| Compound | Symmetry | Case | Method | Remark | Effective mass of electrons [mₑ] | lab value |
|---|---|---|---|---|---|---|
| TlBiSe2 | No. 166 | - | TASK | - | 0.18 | - |
| HfZrTi2O8 | P2 | - | r2SCAN meta-GGA | doubtful | 3.85 | - |
| ordered WSe1.5Te0.5 | No. 31 | - | PBE+D3(BJ) | doubtful | 0.42 | - |
| Rh2O3(II)-type In2O3 | - | -3.6% [001] uniaxial strain, lateral dimensions fixed | DFT (PBEsol) | - | 0.15 | unstrained In2O3 (Ia-3): electron mass 0.3 m_e (density-of-states) |
| Ag3AsS3 | R3c | - | DFT (PBE) | doubtful | 0.49 | - |
| α-TeO2 | - | - | DFT (PBEsol) | - | 0.84 | - |
| Cd2HgS2Se | No. 44 | - | DFT (PBEsol) | doubtful: the gap is so narrow that the bands may be inverted | 0.03 | - |
| Zn3SO2 | No. 36 | (001)-plane biaxial strain: +1.5% | DFT (PBE) | - | 0.15 | - |
| ZrSi5N8 | No. 82 | - | GFN1-xTB (tight binding) | - | 4.13 | - |
| ordered Ge0.25Si0.75O2 | No. 71 | (010)-plane biaxial strain: +3% | optB88-vdW | - | 0.37 | - |
| InGa3Se2S2 | P3m1 | - | PBE+D4 | - | 0.14 | - |
| thortveitite-type Zn2V2O7 | - | under uniaxial strain of -3.6% in the [100] direction | DFT-LDA | - | 1.34 | - |
| Sr2CdTeO6 | C2/m | on the lattice of Sr2MgTeO6 | DFT (PBE) | - | 0.42 | - |
| SnPtS2Se2 | No. 6 | - | PBE+D3(BJ) | doubtful: the gap is so narrow that the bands may be inverted | 0.60 | - |
| Zn6S5Se | No. 156 | (0001)-plane biaxial strain: +1.5% | DFT (PBEsol) | - | 0.15 | - |
| moissanite-6H (SiC) | - | +3% [0001] uniaxial strain, lateral dimensions fixed | DFT (PBEsol) | doubtful: the k-points may have missed a band edge, or a crossing of bands | 0.68 | unstrained SiC (6H, P63mc): electron mass 0.61 m_e |
| Ga4Al2P3As3 | No. 8 | under uniaxial strain of +3% in the [010] direction | DFT (PBE) | - | 0.09 | - |
| CaAlGaSe4 | No. 82 | - | DFT (PBEsol) | - | 0.28 | - |
| TaSbO5 | Pm | +0.8% biaxial strain in the (100) plane | DFT (PBE) | - | 0.48 | - |
| Ga2AlN3 | No. 186 | - | optB88-vdW | - | 0.20 | - |
| GeO2 | Cc | -1.5% biaxial strain in the (001) plane | DFT (PBE) | - | 0.49 | - |
| PbSe | No. 194 | - | DFT (PBEsol) | - | 0.22 | PbSe (Fm-3m): electron mass 0.07 m_e (300 K) |
| ordered Ga0.75Al0.25As0.75Sb0.25 | No. 8 | under uniaxial strain of +1.6% in the [001] direction | DFT (PBEsol) | doubtful: the gap is so narrow that the bands may be inverted | 0.04 | - |
| MgZn2O3 | No. 36 | (001)-plane biaxial strain: -3% | DFT (PBEsol) | doubtful: the differences between the cells may be largely numerical noise or rounding | 0.24 | - |
| ordered AlP0.5As0.5 | No. 160 | - | DFT (PBEsol) | - | 0.31 | - |
| zinc-blende AlAs | - | - | GLLB-SC | - | 0.33 | electron mass 0.35 m_e (zincblende, X minimum) |
| Hf3ZrO8 | P1 | on the lattice of ZrTi3O8 | LDA+U | - | 1.31 | - |
| SnZnTe2 | No. 187 | - | rev-vdW-DF2 | doubtful: the gap is so narrow that the bands may be inverted | 0.40 | - |
| InGa3Al2N6 | No. 8 | under uniaxial strain of +2% in the [010] direction | r2SCAN meta-GGA | - | 0.21 | - |
| ordered Ge0.5Sn0.5O2 | No. 173 | - | WC | - | 0.45 | - |
| SnSi5C6 | No. 156 | (0001)-plane biaxial strain: +0.75% | DFT (PBE) | - | 0.42 | - |
| ScGa2BP4 | Pm | - | DFT (PBE) | doubtful | 0.48 | - |